Calculated properties

| Compound | Space group | Method | Result |
|---|---|---|---|
| V2CrPd9 | P4/mmm | r2SCAN | elastic constant (C11) 228 GPa; elastic constant (C12) 151 GPa; elastic constant (C13) 146 GPa; elastic constant (C33) 227 GPa; elastic constant (C44) 102 GPa; elastic constant (C66) 109 GPa |
| HfPt7 | I4/mmm | r2SCAN | elastic constant (C11) 315 GPa; elastic constant (C12) 232 GPa; elastic constant (C13) 211 GPa; elastic constant (C33) 332 GPa; elastic constant (C44) 99.1 GPa; elastic constant (C66) 114 GPa |
| C₆H₁₀N₃O₆PZn | P-1, No. 2 | r2SCAN+rVV10 | elastic constant (C11) 52.8 GPa; elastic constant (C12) 16.5 GPa; elastic constant (C13) 19.9 GPa; elastic constant (C22) 34.1 GPa; elastic constant (C23) 13.5 GPa; elastic constant (C33) 43.2 GPa |
| Co₂Fe | C2/m, No. 12 | r2SCAN | elastic constant (C11) 320 GPa; elastic constant (C12) 150 GPa; elastic constant (C13) 123 GPa; elastic constant (C22) 302 GPa; elastic constant (C23) 152 GPa; elastic constant (C33) 329 GPa |
| Mn₂PrBaO₅ | P4/mmm, No. 123 | r2SCAN+U | elastic constant (C11) 257 GPa; elastic constant (C12) 138 GPa; elastic constant (C13) 62.0 GPa; elastic constant (C33) 181 GPa; elastic constant (C44) 61.7 GPa; elastic constant (C66) 111 GPa |
| HfSb | Cmcm, No. 63 | r2SCAN | elastic constant (C11) 135 GPa; elastic constant (C12) 63.9 GPa; elastic constant (C13) 85.9 GPa; elastic constant (C22) 218 GPa; elastic constant (C23) 41.0 GPa; elastic constant (C33) 220 GPa |
| Sn₂Hf₅C₃ | R-3m, No. 166 | r2SCAN | elastic constant (C11) 313 GPa; elastic constant (C12) 84.3 GPa; elastic constant (C13) 88.8 GPa; elastic constant (C33) 305 GPa; elastic constant (C44) 111 GPa; elastic constant (C14) -1.0 GPa |
| C5H6N2O5 | P-1 | r2SCAN+rVV10 | elastic constant (C11) 33.4 GPa; elastic constant (C12) 20.8 GPa; elastic constant (C13) 25.0 GPa; elastic constant (C22) 34.3 GPa; elastic constant (C23) 22.4 GPa; elastic constant (C33) 58.7 GPa |
| GaY₂P | Cmcm, No. 63 | r2SCAN | elastic constant (C44) 45.4 GPa; elastic constant (C55) 80.7 GPa; elastic constant (C66) 45.6 GPa |
| TaTiSbO₆ | P-1, No. 2 | r2SCAN | elastic constant (C44) 67.1 GPa; elastic constant (C55) 68.5 GPa; elastic constant (C66) 79.5 GPa; elastic constant (C14) -0.5 GPa; elastic constant (C15) 3.6 GPa; elastic constant (C16) -2.7 GPa |
| Nb5Cu4Si4 | I4/m | r2SCAN | elastic constant (C11) 310 GPa; elastic constant (C12) 142 GPa; elastic constant (C13) 134 GPa; elastic constant (C33) 305 GPa; elastic constant (C44) 133 GPa; elastic constant (C66) 113 GPa |
| In₄Au₄Ca₃ | Immm, No. 71 | r2SCAN | elastic constant (C11) 92.8 GPa; elastic constant (C12) 63.2 GPa; elastic constant (C13) 48.5 GPa; elastic constant (C22) 88.7 GPa; elastic constant (C23) 54.3 GPa; elastic constant (C33) 111 GPa |
| Cr₂Ti₂C₃ | C2/m, No. 12 | r2SCAN | elastic constant (C46) -14.7 GPa |
| SnZrCa₂N₄ | P2/m, No. 10 | r2SCAN | elastic constant (C44) 106 GPa; elastic constant (C55) 105 GPa; elastic constant (C66) 109 GPa; elastic constant (C15) 16.2 GPa; elastic constant (C25) -8.4 GPa; elastic constant (C35) 5.9 GPa |
| Ta6FeAs2 | P-62m | r2SCAN | elastic constant (C11) 349 GPa; elastic constant (C12) 163 GPa; elastic constant (C13) 156 GPa; elastic constant (C33) 308 GPa; elastic constant (C44) 91.9 GPa |
| Ir₂Ca₈Sr | C2/m, No. 12 | r2SCAN | elastic constant (C44) 16.3 GPa; elastic constant (C55) 11.6 GPa; elastic constant (C66) 17.6 GPa; elastic constant (C15) -1.0 GPa; elastic constant (C25) -1.3 GPa; elastic constant (C35) 7.7 GPa |